PbPSe₃ [No. 14], I(Se) center (site 1 of 3), 1 in every 24 substituted
functional: PBEsol
net spin magnetisation per cell: 0.999 Bohr magnetons
largest atomic spin magnetic moment: 0.190 Bohr magnetons

ordered Ge₁.₅Si₁.₅N₄ [No. 174], Al(Ge) center, 16.7% Al doping
functional: WC
remark: doubtful
net spin magnetisation per cell: 0.004 Bohr magnetons
largest atomic spin magnetic moment: 0.001 Bohr magnetons